First-principles data

With r2SCAN+rVV10, we obtain for In2 S1 Te2 (space group Imm2) (temperature: 600 K) a median heat-carrier speed in the most thermally conductive direction of 1.3 km/s and a median lifetime of heat-carrying phonons along the direction of highest thermal conductivity of 8.3 ps.
In experiments on Mg1.750Fe0.250SiO4 (alloy, olivine, Pnma), the refractive index is 1.6562 (single crystal, at 589 nm, least principal value, natural crystal, Fe includes minor Mn, Abbe crystal refractometer). Calculations on Fe1 Mg7 O16 Si4 (space group P-1) with DFT-HSE06 yield an optical dielectric constant of 2.77, a refr. index of 1.66, a birefringence Δn of 0.048, a normal-incidence reflectance below the band gap of 0.062 and an electronic polarizability of 25.9 Å³ per formula unit.
Calculations on Cu1 Mn1 S4 Sn1 (space group Imma) (temperature: 300 K) with DFT-r2SCAN yield a cubic force at classical thermal amplitudes (% of harmonic) of 20, a four-phonon percentage of the total scattering rate of heat-carrying phonons of 7 and a percent of lattice heat conduction due to interband phonon tunneling of 5.
With HSE06 + spin-orbit coupling, we obtain for holes in β-BaCu4S3 a Seebeck coefficient (1e+18 cm⁻³ doping, 300 K) of 446 uV/K, a Seebeck coefficient (1e+19 cm⁻³ doping, 300 K) of 253 uV/K, a Seebeck coefficient (1e+20 cm⁻³ doping, 300 K) of 93 uV/K and a Seebeck coefficient (1e+21 cm⁻³ doping, 300 K) of 25 uV/K.
Calculations on SrInF5 (space group C2/c) (at 300 K) with DFT-r2SCAN yield a 50% thermal conductivity accumulation frequency of 58 cm⁻¹ and a 90% thermal conductivity accumulation frequency of 212 cm⁻¹.
With HSE06 + spin-orbit coupling, we obtain for holes in CsHS2O6F2 (space group C2/c) (remark: The holes are so heavy that they may hop rather than move in bands, which the calculation assumes) a Seebeck coefficient (1e+18 cm⁻³ doping, 600 K) of 778 uV/K, a Seebeck coefficient (1e+19 cm⁻³ doping, 600 K) of 579 uV/K, a Seebeck coefficient (1e+20 cm⁻³ doping, 600 K) of 380 uV/K and a Seebeck coefficient (1e+21 cm⁻³ doping, 600 K) of 176 uV/K.
Calculations on Mo3 Ni2 O8 (space group P6_3mc) with r2SCAN+U yield a total-energy difference E(nonpolar reference) − E(polar) of 258 meV per atom.
Calculations on SrSnS2 (space group P21/c) with r2SCAN+rVV10 (remark: without LO-TO splitting) yield a maximum zone-center phonon frequency (no LO-TO splitting) of 284 cm⁻¹.
With r2SCAN and HSE06, we obtain for Nd2 O7 Tc2 (space group Fd-3m) a highest polar longitudinal optical phonon frequency of 691 cm⁻¹.
With r2SCAN+rVV10, we obtain for Bi1 Mg1 Sb1 Sr2 (space group Cmc2_1) (temperature: 600 K) a 50% thermal conductivity accumulation frequency of 32 cm⁻¹ and a 90% thermal conductivity accumulation frequency of 81 cm⁻¹.
Calculations on B6 Cr1 H16 (space group P-1) with r2SCAN+rVV10 yield a phonon cutoff frequency of 2640 cm⁻¹, a highest LO phonon frequency at Γ of 2636 cm⁻¹, a mean vibrational frequency of 1111 cm⁻¹, a Debye temperature θD from the average phonon frequency of 2130 K, a largest phonon DOS gap of 669 cm⁻¹ and a zero-point energy (ZPE) of 206.5 meV per atom.
With DFT-HSE06, we obtain for O8 Si2 Sr3 V1 (space group P-3m1) an optical dielectric constant of 3.18, a refr. index of 1.78, a birefringence Δn of 0.029, a normal-incidence reflectance below the band gap of 0.079 and an electronic polarizability of 18.2 Å³ per formula unit.
With DFT-r2SCAN, we obtain for Ba2 H7 O7 Tl1 (space group C2/c) a static dielectric constant κ of 12.
Calculations on Er1 I1 Se1 (space group Pmmn) (temperature: 600 K) with r2SCAN+rVV10 yield a median heat-carrier speed in the most thermally conductive direction of 1.3 km/s and a median lifetime of heat-carrying phonons along the direction of highest thermal conductivity of 5.3 ps.
Calculations on Cu1 Ho1 P2 (space group P4/nmm) with DFT-r2SCAN yield a cell volume per atom of 17 Å3/atom.
With r2SCAN+rVV10, we obtain for ordered Sn0.25Ge0.75S (space group Pm) (temperature: 600 K) a median heat-carrier speed in the most thermally conductive direction of 1.7 km/s and a median lifetime of heat-carrying phonons along the direction of highest thermal conductivity of 3.8 ps.